Task: estimate the DFT (PBEsol) result for a sheet of LiH2N.
Answer: IP 4.37 eV

Task: estimate the DFT (PBEsol) result for Mn3C2(0001) surface (No. 167) (6.6 Å slab).
Answer: work function 5.35 eV

Task: estimate the r2SCAN+D3(BJ) result for Zr3S2Se4 (No. 146).
Answer: formation enthalpy -1.67 eV/atom

Q: What does HISS give for AuZr2Ge2(1 0 0) surface (No. 127) (13.6 Å slab) (remark: doubtful: it includes the strain energy of another functional's geometry)?
A: The surface energy γ is 1.72 J/m2.

Q: What does HSE06 hybrid DFT give for Mo_Fe (next to 7 Fe, 3 Ni and 4 P) in NiFe2P (No. 1) (on 1 of 16 sublattice sites)?
A: The near-Fermi-level density of states (DOS, window half-width ≈ 0.4 eV) is 0.323 states/eV per atom, the near-EF spin polarization is -30.37 %, the net magnetic moment of the simulation cell (spin only) is 41.13 Bohr magnetons and the largest local magnetic moment (spin contribution) is 3.130 Bohr magnetons.

Task: estimate the r2SCAN+rVV10 result for a (11-20)-oriented surface of caesium nickel bromide (CsNiBr3) (No. 194) (14.8 Å slab).
Answer: magnetization M 0.40 μB/atom

Task: estimate the r2SCAN meta-GGA result for Ni_Ir in Sn7Ir3 (No. 229) (on 1 of 12 sublattice sites).
Answer: unit-cell parameter a 9.429 Å, mean dopant–neighbour distance over the 9 closest atoms 2.773 Å and relative change in volume per atom -0.017 %

Task: estimate the r2SCAN meta-GGA result for the (100) surface of Nb2MnSi2 (P4/mbm) (6.3 Å film) (remark: not the ground state).
Answer: calculated energy band gap 0.00 eV